Computed values

compound; case; theory; remark; ¹¹⁵In isotropic hyperfine coupling constant [MHz]; ¹¹⁵In hyperfine coupling tensor principal component (smallest in magnitude) [MHz]; A_mid(¹¹⁵In) (hyperfine principal value of intermediate magnitude) [MHz]; principal hyperfine parameter Aii of ¹¹⁵In (largest in magnitude) [MHz]
amorphous InGaZnO4 cooled from the melt at 270 K/ps; "In atom (neighbours O at 2.06, 2.15, 2.15, 2.15 and 2.23 Å; nearest metal Zn at 3.01 Å; 2.72 Å from the defect) at interstitial H (charge 0; as H on metal; nearest metals Zn at 1.8 Å, In at 2.1 Å, In at 2.7 Å, Ga at 3.2 Å and In at 3.5 Å)"; r²SCAN; "a learned potential made the glass; the structure isn't a minimum in HSE06; this method's Ga and In couplings were 30 to 70% too small in two measured radicals; the isotropic part lacks core polarization; this form is never the stable one in HSE06"; -58.4; -56.9; -57.8; -60.6